r²SCAN gives monoclinic copper germanium sulphide an elastic stiffness C46 of -12.2 GPa. r²SCAN predicts that the rubidium iridium fluoride Rb3IrF6 in C2/m has a computed band gap of 3.12 eV.